At the r2SCAN+rVV10 level, Fd-3m SrPd2(111) on P63/mmc Ru(0001) shows a separation work of 2.76 J/m², a shortest interatomic distance across the interface of 2.73 Å and a contact potential Vc of -2.15 eV.